According to HSE06 on r2SCAN geometries, an O atom (bonded to 4 Zn; 3.12 Å from the defect) at interstitial H (charge -1; as H on metal; nearest metals Zn at 1.6 Å, Zn at 1.7 Å, Ga at 2.3 Å, Zn at 2.9 Å and Zn at 3.0 Å) in a-InGaZnO (In:Ga:Zn = 1:3:6) (remark: such values missed their lab check; a learned potential made the glass; usually not the lowest form at this charge) has a quadrupole coupling C_Q of ¹⁷O of 2.46 MHz.

At the PW6B95-D3(BJ)//ωB97X-D3(BJ) level, the MoCl$_4$···NH$_3$ precursor complex on the gas-phase oxidative-addition pathway to MoH(NH$_2$)Cl$_4$ (spin multiplicity 3) (remark: not checked against measurements) shows an enthalpy at 298 K relative to the separated reactants of -100.1 kJ/mol.

At the ωB97M-V//r2SCAN+rVV10 level, the reaction La-O-H* + Hf(NMe2)4 → La-O-Hf(NMe2)3* + HNMe2 (next cycle's ligand exchange; following O-H* + LaCp3 → O-La(C5H5)2* + CpH and then O-La(C5H5)2* + H2O → O-La(C5H5)(OH)* + CpH and then O-La(C5H5)(OH)* + H2O → O-La(OH)2* + CpH; the grafted La is bonded to two O and two OH of the surface) on hydroxylated α-cristobalite SiO$_2$(101) with 4.9 single silanols per nm² (surface cell area 1.63 nm²) (remark: r2SCAN+rVV10 missed its lab check on barriers; a barrierless path may exist; a lower path may exist; other bonds change too) shows an activation barrier (from the adsorbed state) of 0.88 eV.

At the PBEsol ΔSCF on r2SCAN+rVV10 geometries level, a Ga atom (bonded to 3 C, and to N of the surface) of intact adsorbed GaMe3 on clean AlN(10$\bar{1}$0) surface (coverage 1.08 × 10¹⁴ cm⁻²) (remark: its lab check passed, but had no case like this; partly dissociated, with a bond stretched by over 18%; its calibration, in a metal, may not carry over; at best metastable, as a reacted form is lower) shows a core-level Ga 2p3/2 binding energy (from the vacuum level of the adsorbate-free surface, calibrated to one measured line) of 1121.76 eV.

At the r2SCAN ΔSCF on r2SCAN+rVV10 geometries level, a surface Ru atom (bonded to 6 Al and 4 Ru, and to Cl of the adsorbate; level with the adsorbate-free surface's top heavy atom; one of 3 alike) beside reacted WOCl4 (split into Cl3OW (on Al and Ru) and Cl (on Al and Ru)) on clean RuAl(110) surface (coverage 1.00 × 10¹⁴ cm⁻²) (remark: its lab check passed, but had no case like this; other products may be lower) shows a core-level Ru 3d5/2 binding-energy shift (relative to the substrate's own line) of -0.06 eV, an initial-state part of the Ru 3d5/2 shift (relative to the substrate's own line) of 0.04 eV and a final-state (screening) part of the Ru 3d5/2 shift (relative to the substrate's own line) of -0.10 eV.

At the HISS level, N on O's site in amorphous In-Ga oxide (In:Ga = 3:1) (at an O site originally bonded to In at 2.15 Å, In at 2.16 Å, In at 2.17 Å, In at 2.21 Å) (remark: a learned potential made the glass; not checked against measurements, and a related check on crystals missed; one site in one model; includes a lasting rearrangement of the glass) shows a transition level below conduction band (+1/-1) of 1.62 eV and a transition level above valence band (+1/-1) of 1.52 eV.

At the r2SCAN on r2SCAN+rVV10 geometries level, a Cl atom (bonded to Mo, and to 3 Mo of the surface) of intact adsorbed MoO2Cl2 on bare Mo(110) surface (coverage 0.89 × 10¹⁴ cm⁻²) (remark: partly dissociated, with a bond stretched by over 18%; at best metastable, as a reacted form is lower) shows a Bader charge of Cl (ground state) of -0.64 e, a Bader charge of Cl (with the core hole, counting its charge) of -0.12 e and an adsorbate's gain of Bader electrons with the core hole (which overstates the charge transfer) of 0.61.

At the r2SCAN on r2SCAN+rVV10 geometries level, an O atom (in C3NiO3; bonded to C; O-C 1.14 Å) of reacted Ni(CO)4 (split into C3NiO3 (on Al and Ni) and CO (on Ni)) on clean NiAl(110) surface (coverage 1.08 × 10¹⁴ cm⁻²) (remark: other products may be lower; a charge-transfer final state, so the main line may lie higher) shows a Bader charge of O (with the core hole, counting its charge) of -0.71 e and an adsorbate's gain of Bader electrons with the core hole (which overstates the charge transfer) of 1.00.

At the RPBE//rev-vdW-DF2 level, the dissociation of adsorbed CO$_2$ into adsorbed CO and O on the N/Ti-terminated TiN(100) surface (remark: not checked against measurements) shows a reaction energy (each species adsorbed separately) of -0.31 eV.

According to r2SCAN-D4//ωB97X-D3(BJ), gaseous W(NO)⁺ (quintet, cation of: nitrosyltungsten) (remark: the singlet is spin-contaminated, so the true gap may differ much; a ground state's spin is unsure) has an electronic energy of the singlet relative to the quintet of 0.31 eV.

At the ωB97X-D3(BJ) level, gaseous SiHFBr (name: bromofluorosilyl radical) shows a Si-H distance of 1.488 Å, a Si-F distance of 1.601 Å, a Si-Br distance of 2.204 Å, a Br-Si-F angle of 109 degrees, a Br-Si-H angle of 109 degrees and a F-Si-H angle of 107 degrees.

At the HSE06 on r2SCAN geometries level, an O atom (bonded to 2 In and 1 Zn; 3.07 Å from the defect) at an O vacancy (charge +2; the missing O was bonded to 4 In; nearest metals In at 1.8 Å, In at 2.3 Å, In at 2.7 Å, In at 2.7 Å and In at 3.4 Å) in amorphous In-Zn-O with In:Zn = 1:1 (remark: such values missed their lab check; a learned potential made the glass; the structure isn't a minimum in HSE06; includes a lasting rearrangement of the glass) shows a quadrupole coupling C_Q of ¹⁷O of 6.14 MHz.

According to ωB97M-V//ωB97X-D3(BJ), the gas-phase ion-pair formation e⁻ + Cu(acac)(CNMe) → Cu(CNMe)⁺ + acac⁻ + e⁻ (CNMe: methyl isocyanide, acac: acetylacetonato) (remark: not checked against measurements) has a thermochemical threshold energy at 0 K of 7.04 eV.

At the DFT-HSE06 level, H on O's site in monoclinic ZrO2 in P21/c (on the 4e site with 3 Zr + 1 O neighbours at a mean 2.21 Å) (remark: a charge may not be stable; this method missed its lab check on levels) shows a zero phonon line (hole capture at charge 0) of 4.91 eV, a relaxation energy (hole capture at charge 0) of 0.89 eV, a mean phonon energy (hole capture at charge 0) of 69 meV, a lower bound on the Huang Rhys factor (hole capture at charge 0) of 12.9, a classical barrier to nonradiative capture (hole capture at charge 0) of 4.54 eV and an emission peak if radiative (hole capture at charge 0) of 4.02 eV.

At the transition-state theory with Eckart tunneling on ωB97M-V//ωB97X-D3(BJ) level, the gas-phase reaction HCl + SiF(OSiH3)3 → HF + SiCl(OSiH3)3 (second reactant: a molecular model of a fluoride; surface modeled: silica) (remark: not checked against measurements) shows a log10 of the reaction probability per collision (100 °C, high-pressure limit) of -27.0, a log10 of the reaction probability per collision (200 °C, high-pressure limit) of -22.2, a log10 of the reaction probability per collision (300 °C, high-pressure limit) of -19.1 and a log10 of the reaction probability per collision (400 °C, high-pressure limit) of -16.8.

According to HSE06 + Boltzmann transport with a constant mean free path, LuCuSb2 in P4/nmm (r2SCAN structure) (remark: not checked against measurements) has a transverse orbital magnetoresistance Δρ/ρ (averaged over three axes, with field times mean free path at 100 T nm) of 2.6 %, a transverse orbital magnetoresistance Δρ/ρ (averaged over three axes, with field times mean free path at 1000 T nm) of 60 %, a longitudinal orbital magnetoresistance Δρ/ρ (averaged over three axes, with field times mean free path at 100 T nm) of 1.7 % and a longitudinal orbital magnetoresistance Δρ/ρ (averaged over three axes, with field times mean free path at 1000 T nm) of 30 %.